[r2SCAN+rVV10] bare non-crystalline InGaZnO4, surface In atom (bonded to 4 O, and to N of the adsorbate; 1.1 Å below the adsorbate-free surface's top heavy atom) beside intact adsorbed Zr(NMe2)4, coverage 0.86 per nm² (remark: one small patch, and a learned potential made the glass; partly dissociated, with a bond stretched by over 18%): d_min(In–O) = 2.00 Å, In-O bond length (max) = 2.34 Å, bond length between surface In and adsorbate N = 2.20 Å